Calculated properties

amorphous InGaZnO4 (cooled at 3 K/ps), O atom (bonded to 2 Ga and 1 Zn at 1.82 to 1.95 Å), defect-free, quenched sample 5 by r²SCAN with semicore states (remark: such values missed their lab check; a learned potential made the glass) → C_Q(¹⁷O) 5.10 MHz